Calculated properties

[binary-encounter-Bethe (BEB) theory on G0W0 levels//ωB97X-D3(BJ)] gaseous CH2FCH2F, name: 1,2-difluoroethane (remark: not checked against measurements): total cross section for ionization by electron impact at 200 eV = 6.40 Å², total cross section for ionization by electron impact at 500 eV = 4.07 Å², total cross section for ionization by electron impact at 1000 eV = 2.55 Å²
[binary-encounter-Bethe (BEB) theory on G0W0 levels//ωB97X-D3(BJ)] gaseous CF2ClCF2Cl, name: 1,2-dichlorotetrafluoroethane (remark: not checked against measurements): total cross section for ionization by electron impact at 200 eV = 11.7 Å², total cross section for ionization by electron impact at 500 eV = 7.37 Å², total cross section for ionization by electron impact at 1000 eV = 4.61 Å²
[binary-encounter-Bethe (BEB) theory on G0W0 levels//ωB97X-D3(BJ)] gaseous PtF5, name: platinum pentafluoride (remark: not checked against measurements): total cross section for ionization by electron impact at 200 eV = 10.0 Å², total cross section for ionization by electron impact at 500 eV = 6.69 Å², total cross section for ionization by electron impact at 1000 eV = 4.27 Å²
[binary-encounter-Bethe (BEB) theory on G0W0 levels//ωB97X-D3(BJ)] gaseous YF3, name: yttrium trifluoride (remark: not checked against measurements): total cross section for ionization by electron impact at 200 eV = 6.93 Å², total cross section for ionization by electron impact at 500 eV = 4.53 Å², total cross section for ionization by electron impact at 1000 eV = 2.87 Å²
[binary-encounter-Bethe (BEB) theory on G0W0 levels//ωB97X-D3(BJ)] gaseous N2O, name: nitrous oxide (remark: not checked against measurements): total cross section for ionization by electron impact at 200 eV = 3.78 Å², total cross section for ionization by electron impact at 500 eV = 2.40 Å², total cross section for ionization by electron impact at 1000 eV = 1.50 Å²